Task: estimate the r2SCAN+rVV10 result for ordered Rb1.5Na0.5MgBr4 [P-3m1, no. 164].
Answer: closest Mg–Br contact distance 2.42 Å, closest Na–Br contact distance 2.84 Å and closest Rb–Br contact distance 3.25 Å

Q: What does r2SCAN shifted to the HSE06 gap give for Pm2NpN4 [Pbam, no. 55] (remark: 4f levels left out)?
A: The theoretical absorption onset energy minus bandgap is 0.62 eV, the photon energy at which the direct absorption coefficient reaches 10 μm⁻¹ is 3.42 eV, the 589 nm absorption coefficient due to k-conserving transitions is 0.00 per μm and the ideal solar cell efficiency η (thickness L = 0.5 μm, direct absorption) is 7.2 %.

Q: What does r²SCAN give for V8Mn [I4/mmm]?
A: The V/N is 12.9 Å³/atom.

Q: What does HSE06 give for LaPt3As [P4/nmm, no. 129]?
A: The theoretical band-gap energy is 0.00 eV.